Calculated properties

## MgHfNi2Bi2 (Fdd2), neutral Hf vacancy, 24-atom cell
HSE06 results
theoretical E<sub>gap</sub> (HOMO-LUMO): 0.000 eV

## SrGa<sub>2</sub>B<sub>2</sub>O<sub>7</sub> (Cmcm), point defect N<sub>O</sub> (site 4 of 4), 7.14% N doping
HSE12 results
theoretical E<sub>gap</sub> (HOMO-LUMO): 2.988 eV
net spin magnetic moment per cell: 1 μ_B
maximum local spin moment: 0.495 μ_B